Computed values

Formula; System; Method; Remark; log10(k/s⁻¹) from the adsorbed state at 250 °C
methylated amorphous SiO₂ as a model for SiOCH, with 2.8 Si–CH₃ nm⁻² and 1.4 OH nm⁻²; "reaction RuCpEt(CO)2 → Ru(C5H5)Et(CO)* + CO (RuCpEt(CO)2 = dicarbonyl(cyclopentadienyl)(ethyl)ruthenium) at a full inhibitor layer of acetic acid (bound by AcOH + OH* → C2H3O2* + H2O; 0.7 per nm²), at a gas pressure of 10 Pa, in a 1.45 nm² simulation cell"; transition-state theory on optB88-vdW//r2SCAN+rVV10; "not checked against measurements; from a constrained structure, not a true saddle; one patch of a glass that a learned potential made; the slab may have a lower form; with estimated vibrations"; -7.7